## clean iridium (111) surface, ordered monolayer of the thiol C6HF5S (R-SH → RS* + ½ H2, R = pentafluorophenyl), 2.62 molecules per nm², 1 per cell
rev-vdW-DF2 results
remark: not checked against measurements
WF of the uncoated surface: 5.79 eV

## clean tantalum (110) surface, ordered monolayer of the carboxylic acid C12H24O3 (R-COOH → RCOO* + ½ H2, R = 11-hydroxyundecyl), 5.21 molecules per nm², 2 per cell
rev-vdW-DF2 results
remark: not checked against measurements
WF of the uncoated surface: 5.02 eV

## bare Al(111), ordered monolayer of the alkyne C8H6 (R-C≡CH → RCC* + ½ H2, R = phenyl), 4.84 molecules per nm², 2 per cell
optB88-vdW on rev-vdW-DF2 geometries results
remark: not checked against measurements; noisy by about 0.05 eV
WF of the uncoated surface: 4.21 eV

## bare Cu(110), ordered monolayer of the thiol C4H10S (R-SH → RS* + ½ H2, R = butyl), 5.58 molecules per nm², 1 per cell
optB88-vdW on rev-vdW-DF2 geometries results
remark: not checked against measurements; noisy by about 0.05 eV
WF of the uncoated surface: 4.74 eV